[r2SCAN+rVV10] amorphous Si3N4 with 4.3 NH2 and 4.3 NH per nm², (1,3-cyclohexadiene)(p-cymene)ruthenium adsorbed on a full inhibitor layer of acetylacetone (enol) (bound by Hacac + NH2* → C5H7O2* + NH3; 3.4 per nm²), 1.16 nm² cell (remark: one patch of a glass that a learned potential made; the slab has a lower form): shortest H–C distance between the molecule and an inhibitor (H in the molecule, C in the inhibitor) = 2.57 Å, z-position of the precursor Ru relative to the top heavy atom of the undisturbed layer = 2.4 Å, net Bader charge of the adsorbed molecule = 0.00 e
[RPBE//rev-vdW-DF2] the reaction HCO* → CO* + H* on Rh(211) (remark: not checked against measurements): ΔE_rxn (species adsorbed separately) = -1.36 eV
[DFT-HSE06] yttrium aluminum garnet (YAG), Ta_{i}: Ta–O nearest-neighbour bond length for charge +5 = 1.85 Å, Ta–O nearest-neighbour bond length for charge +4 = 1.85 Å, Ta–O nearest-neighbour bond length for charge +3 = 1.93 Å, Ta–O nearest-neighbour bond length for charge +2 = 1.87 Å, Ta–O nearest-neighbour bond length for charge +1 = 1.95 Å, Ta–O nearest-neighbour bond length for charge -1 = 2.15 Å
[rev-vdW-DF2] SiF on the Ni/Si-terminated NiSi(010) surface (b < a < c setting): net QTAIM charge on the adsorbate = 0.15 e, adsorbate-induced work function change, one adsorbate per 1.16 nm² = 0.20 eV, largest harmonic frequency of the adsorbed species = 824 1/cm
[r2SCAN ΔSCF on r2SCAN+rVV10 geometries] amorphous SiO2 with 4.1 Si-CH3 per nm², C atom (in a molecule with no bond to the surface; bonded to 3 H and N; one of 4 alike) of intact adsorbed Hf(NEtMe)4, coverage 0.69 per nm² (remark: not checked against measurements; one small patch, and a learned potential made the glass): C 1s core-electron binding energy (CEBE) relative to that of C with 3 H and one N as bonded neighbors in the free TEMAH molecule = -0.67 eV, ΔBE_initial-state(C 1s) vs. C bonded to 3 H and N in Hf(NEtMe)4(g) = -0.24 eV, ΔBE_final-state(C 1s) relative to C bonded to 3 H and N in TEMAHf(g) = -0.43 eV
[DFT-r2SCAN] monoclinic HfO2(010) between W(110) electrodes, Hf atom (bonded to 7 O at 2.01 to 2.28 Å; 5.5 Å into the monoclinic HfO2(010) from the electrode's outer plane) in a stack (remark: one small model of the interface): ground-state atoms-in-molecules (AIM) charge on Hf = 2.72 e
[r2SCAN-D4//ωB97M-V] gas-phase reaction Zr(OiPr)4 → ZrH(OiPr)3 + Me2CO (remark: not checked against measurements; the saddle lies below the separated products): one-step enthalpy of the transition state relative to the reactants at 298 K = 175.0 kJ/mol
[RPBE//rev-vdW-DF2] the reaction Al(CH3CH(CH2)CH3)2Cl* → Al(CH3CH(CH2)CH3)Cl* + CH3CH(CH2)CH3* on Al/Rh-terminated RhAl(110) (remark: an adsorbate has partly split): forward activation barrier from the adsorbed reactant = 0.24 eV